With rev-vdW-DF2, we obtain for adsorbed NiCl₂ on Ni(111) (remark: this method missed its lab check on binding energies) a harmonic-oscillator adsorption free energy at 10 Pa, 200 °C of -1.91 eV, a harmonic-oscillator adsorption free energy at 10 Pa, 300 °C of -1.65 eV and a harmonic-oscillator adsorption free energy at 10 Pa, 400 °C of -1.40 eV. With LDA on r²SCAN+rVV10 geometries, we obtain for a t-HfO₂ (112) slab in vacuum (P42/nmc, 8 cation layers) (ε∥ = +3% (biaxial), both faces clean, (hkl) in the 3.6 × 3.6 × 5.2 Å setting) (remark: not checked against measurements; it may have no barrier to the lower form; only metastable) a surface formation energy (mean of both faces, relative to the equally strained crystal) of 1.77 J/m^2. With G0W0@ωB97X-D3(BJ)//ωB97X-D3(BJ), we obtain for gaseous AsMe2(NCO) (name: (isocyanato)dimethylarsine) an IE of occupied level 1, numbered from the top with degenerate levels merged of 9.3 eV, an IE of occupied level 2, numbered from the top with degenerate levels merged of 10.5 eV, an IE of occupied level 3, numbered from the top with degenerate levels merged of 11.8 eV, an IE of occupied level 4, numbered from the top with degenerate levels merged of 12.3 eV, an IE of occupied level 5, numbered from the top with degenerate levels merged of 14.1 eV and an IE of occupied level 6, numbered from the top with degenerate levels merged of 14.5 eV. With binary-encounter-Bethe (BEB) theory on G0W0 levels//ωB97X-D3(BJ), we obtain for gaseous SnF4(py) (name: tetrafluoro(pyridine)tin) (remark: this method missed its lab check) a total electron-impact ionization cross section at the peak of 19.6 Å². With r²SCAN+rVV10 on r²SCAN geometries, we obtain for an Ir atom inserted into amorphous Zn₂SiO₄ (mean over the most stable site of each cell) (remark: not checked against measurements; a learned potential made the glass) a (+3/+2) thermodynamic transition level above the valence band edge of 0.78 eV, a (+2/+1) thermodynamic transition level above the valence band edge of 1.39 eV and a (+1/-1) thermodynamic transition level above the valence band edge of 2.36 eV. Calculations on an O atom (in O2Ru; bonded to Ru, and to Si of the surface) of reacted RuO4 (split into ClO2Ru (with Cl from the slab, on Si) and 2 × O (on Si)) on Cl/Si(111) (1 ML, one Cl on each top Si) (adsorbed at an areal density of 0.87/nm²) with HSE06 ΔSCF on r²SCAN+rVV10 geometries (remark: its lab check passed, but had no case like this; other products may be lower; less sure, as electrons probably drifted into a level that the hole pulls down) yield an O 1s binding energy (referenced to the vacuum level of the adsorbate-free surface, calibrated to one measured line) of 536.56 eV. With RPBE, we obtain for an ordered alloy with Sc substituting for 1 of 6 Ga atoms in gallium nitride (P6₃mc, #186) (B4 parent lattice, cell formula Ga₅ScN₆, cell symmetry P31m, total charge 0, shear plane (10-10), shear direction [-12-10], all other stresses zero) (remark: not checked against measurements; earlier instabilities weren't tested) an ideal shear strength (first maximum of the true stress) of 13.7 GPa, an engineering shear strain at peak shear stress of 28 % and a solute-induced relative change in the ideal shear strength (ISS) of the host of -26.3 %. With LC-ωPBE-D3(BJ)/SMD//B3LYP-D4, we obtain for the SiH(OSiH₃)(SiH₃)-SiH₃ cluster model of Si native oxide with its Si-Si bond oxidized by H₂O₂ and HF in aqueous solution (multi-step oxidation pathway, 3 extra explicit waters, 1 mol L⁻¹ pre-associated etchant) (remark: this method missed its lab check) a G_rel of the reactant complex (RC) at 25 °C, with the infinitely separated reactants set to zero of 26.6 kJ mol⁻¹, a Gibbs energy of the addition intermediate at 25 °C measured from the isolated reactants of 71.3 kJ mol⁻¹, a ΔG(TS2) vs. separated reactants (Si–O forming, Si–Si and O–O breaking, 2 H transfers, 25 °C) of 126.0 kJ mol⁻¹ and a free energy of the product complex with respect to the isolated reactants at 25 °C of -496.8 kJ mol⁻¹. Calculations on scission of surface-bound Rh(CH₃)(CO)₂ into surface-bound Rh(CO)₂ and CH₃ on Rh(100) with harmonic transition-state theory on r²SCAN+rVV10//rev-vdW-DF2 (remark: the same calculation in rev-vdW-DF2 missed its lab check on barriers) yield a log10 of the forward rate constant in s⁻¹ at 200 °C of 12.4, a log10 of the forward rate constant in s⁻¹ at 300 °C of 12.5, a log10 of the forward rate constant in s⁻¹ at 400 °C of 12.5 and a log10 of the backward rate constant in site⁻¹ s⁻¹ at 300 °C and unit coverages of 10.5. With DFT-r2SCAN, we obtain for a Zn atom (bonded to 4 O; 2.76 Å from the defect) at an O vacancy holding one H (charge -1; as H on metal; the missing O was bonded to 2 Ga and 2 Zn; nearest metals Ga at 1.7 Å, Zn at 2.1 Å, Ga at 2.3 Å, Zn at 2.4 Å and Zn at 2.8 Å) in amorphous Ga-Zn-O with Ga:Zn = 1:1 (remark: not checked against measurements; a learned potential made the glass; it may ionize in a larger cell; metals trap two of the electrons; without the cell's charged background, about 0.2 eV higher per unit of positive charge; with the core hole its sign may differ) a Zn 1s binding energy shift without final-state effects, relative to the Zn average in the defect-free film of 0.02 eV and a Zn 1s BE shift (initial state only, same atom, defective minus pristine) of 0.05 eV. With DFT-HSE06, we obtain for a pair made of a Ge dopant on an Al site and a Li dopant on an Al site in w-aluminum nitride (charge 0, spin 1/2, about Cs symmetry, nucleus: Li with 4 N at 1.94 to 2.33 Å, part of the defect, 2.33 Å from the atom with the most spin) a p-projected spin magnetization within the atom's PAW sphere of 0.002 electrons. Calculations on an O atom (bonded to 1 In and 3 Zn; 2.89 Å from the defect) at an O vacancy holding two H (charge 0; as two H on metals; the missing O was bonded to 4 Zn; nearest metals Zn at 1.7 Å, Zn at 2.0 Å, Zn at 2.5 Å, Zn at 3.1 Å and Zn at 3.4 Å) in amorphous In-Zn-O with In:Zn = 1:3 with DFT-r2SCAN (remark: such values missed their lab check; a learned potential made the glass; includes a lasting rearrangement of the glass) yield a ¹⁷O quadrupole coupling constant (C_Q) of 2.98 MHz and a ηQ of 0.12. With DFT-r2SCAN, we obtain for C on Si's site near the interface of Al2O3 on 4H-SiC(0001) (1.0 Å into the 4H-SiC from interface 1, the Si face, (0001), of 4H-SiC against Al2O3, at a site bonded to 3 C + 1 O) (remark: one site in one model; shallow levels aren't counted; includes a wider rearrangement of the stack) a thermodynamically stable charge state with EF at the 4H-SiC valence band maximum of 0.00 e and a q at EF = E_CBM (4H-SiC) of -2 e. Calculations on a pair made of a F dopant on an O site and a N dopant on an O site in hafnium silicate (I4₁/amd, #141) (charge -1, spin 1/2, about Cs symmetry, nucleus: Si with 4 O at 1.64 to 1.68 Å and 1 Si at 2.64 Å, 2.64 Å from the atom with the most spin) with PBEsol on HSE06 geometries (remark: this charge is never the stable one; the isotropic part lacks core polarization) yield a ²⁹Si isotropic hyperfine coupling constant of -53.8 MHz and an axial spin-dipolar term b of the ²⁹Si A-tensor (A∥ = a_iso + 2b) of -11.2 MHz. With harmonic transition-state theory on RPBE//rev-vdW-DF2, we obtain for the reaction Ru(cymene)(chd)* → Ru(cymene)* + chd* on Ru(10-11) (chd: 1,3-cyclohexadiene, cymene: p-cymene) (remark: the path may rise further; only an estimate, as no saddle converged; the reactant is unbound in this method, so this means little) a log10 of the forward rate constant in s⁻¹ at 200 °C of 2.2, a log10 of the forward rate constant in s⁻¹ at 300 °C of 4.1 and a log10 of the forward rate constant in s⁻¹ at 400 °C of 5.4. With r²SCAN+rVV10, we obtain for initially bare Cu2O(111), after adsorbing 7.3 HBr per nm² (1.24 nm² cell) (remark: a rebuilt layer, which a real surface needn't reach) a Q_Bader (mean) of added Br bound to 2 Cu of -0.51 e and a mean bonded Br-Cu interatomic distance, added Br attached to 2 Cu of 2.369 angstrom.